Calculations on Ti at the bcc W Σ9 (114)[1-10] symmetric tilt GB (A = 0.85 nm² per solute) with DFT-r2SCAN (remark: only its sign was checked against measurements) yield a Rice-Wang embrittlement energy per solute atom, signed negative for embrittlers and positive for cohesion enhancers, solute at its lowest-energy site on either fracture surface of -0.16 eV and a work of separation with solute minus that without, per area (solute at the most stable site of either fracture surface) of -0.03 J m⁻².
With DFT-r2SCAN, we obtain for Al-for-Ti substitution at the Σ = 5 (310)[001] symmetric tilt GB in rock-salt-structured TiN (A = 0.57 nm² per solute) (remark: not checked against measurements) a Rice-Wang embrittlement energy per solute atom, signed negative for embrittlers and positive for cohesion enhancers, solute at its lowest-energy site on either fracture surface of -0.02 eV, a work of separation with solute minus that without, per area (solute at the most stable site of either fracture surface) of -0.01 J m⁻² and a FS segregation energy of the solute from a substitutional site in bulk TiN, minimum-energy site on either fracture surface (negative = bound) of -0.07 eV.
Calculations on C substituting for Si at the coincidence interface of Pnma NiSi(010) with Ta-terminated WC-type TaN(0001) (one solute atom per 1.42 nm², matched at 5:19 surface cells, rotated by 7.4°, TaN strained by 3.5% and -3%) with RPBE (remark: the same calculation in r2SCAN missed its lab check; an idealized interface, with no sites tried inside the TaN; the conductor would break within itself first) yield a Δ(2γ_int) per solute atom in the Rice-Wang model, solute on the NiSi fracture surface (negative = embrittling) of 0.43 eV.
Calculations on Zn at the Ir/TiN coincidence phase boundary with (111) planes facing each other and N-terminated TiN (interfacial solute density of one atom per 1.02 nm², 16:13 surface cells in coincidence at 13.9°, TiN side strained by 0.8% and 0.8%) with DFT-r2SCAN (remark: this method missed its lab check; an idealized interface, with no sites tried inside the TiN) yield a Rice-Wang embrittlement energy per solute atom, signed negative for embrittlers and positive for cohesion enhancers, solute ending up on the Ir fracture surface of -1.41 eV and a change in work of separation per unit area (solute on the Ir fracture surface) of -0.22 J m⁻².
With DFT-PBEsol, we obtain for θ-CuAl2 with Sn substituted on Cu sites at the (112)[1-10] symmetric tilt grain boundary (A = 0.83 nm² per solute) (remark: not checked against measurements; the fracture surfaces are metastable) a Rice-Wang embrittlement energy per solute atom, signed negative for embrittlers and positive for cohesion enhancers, solute at its lowest-energy site on either fracture surface of -1.99 eV.
With RPBE, we obtain for Cu-for-Ru substitution at the Σ5 (210)[001] symmetric tilt grain boundary in RuAl of CsCl type (A = 1.19 nm² per solute) (remark: not checked against measurements) a Rice-Wang embrittlement energy per solute atom, signed negative for embrittlers and positive for cohesion enhancers, solute at its lowest-energy site on either fracture surface of -0.49 eV.